First-principles data

When a C atom (bonded to 2 H, C and Al, and to Hf of the surface) of intact adsorbed AlEt3 on bare, unpassivated (001) surface of the monoclinic polymorph of HfO₂ (adsorbate coverage of 0.95 per nm²) is calculated with r2SCAN ΔSCF on r2SCAN+rVV10 geometries (remark: its lab check passed, but had no case like this; the surface is metastable, as it has a lower form; at best metastable, as a reacted form is lower), the C 1s BE (vs. E_vac of the adsorbate-free surface, one-point calibration to experiment) is 289.34 eV.
We ran PBEsol ΔSCF on r2SCAN+rVV10 geometries on a C atom (in C5H2F6O2; bonded to H and 2 C) of reacted hexafluoroacetylacetone (enol) (inserted into a surface Ge-Si bond) on OH/H-terminated Si₀.₅Ge₀.₅(100) (OH on Si and H on Ge of each dimer, alternating sides along the row) (adsorbate coverage of 0.82 per nm²) (remark: its lab check passed, but had no case like this; one random arrangement of the alloy; other products may be lower) and found that its C 1s BE (vs. E_vac of the adsorbate-free surface, one-point calibration to experiment) is 289.01 eV.
We ran r2SCAN ΔSCF on r2SCAN+rVV10 geometries on a C atom (in C7H20NSi, which has no bond to the surface; bonded to 3 H and Si; C-Si 1.85 Å; one of 2 alike) of reacted SiMe3(NEt2) (turned into C7H20NSi (with H from the slab, with no bond to the surface)) on hydroxylated anatase TiO2(001), with 4.7 terminal OH per nm² (coverage 0.78 per nm²) (remark: its lab check passed, but had no case like this; the real surface's full reconstruction is left out; other products may be lower) and found that its C 1s BE (vs. E_vac of the adsorbate-free surface, one-point calibration to experiment) is 290.21 eV.
We ran RPBE ΔSCF on r2SCAN+rVV10 geometries on a C atom (in C5H5; bonded to H and 2 C, and to 2 Cu of the surface) of reacted MgCp2 (split into C5H5Mg (on Cu) and C5H5 (on Cu)) on clean (100) surface of copper (adsorbate coverage of 0.99 per nm²) (remark: its lab check passed, but had no case like this; other products may be lower) and found that its C 1s BE (vs. EF, one-point calibration to experiment) is 284.28 eV.